IrCl(CO)3 adsorbed on the Cl-precovered (5.9 nm⁻²), Al/Ir-terminated IrAl(110) surface, 1.02 nm² cell / rev-vdW-DF2 (remark: the layer rearranges into a higher form than its reference, and a lower one may exist; an adsorbed state may be short-lived) / longest C-O bond length within the adsorbate: 1.19 Å / Ir-Cl bond length within the adsorbate: 2.61 Å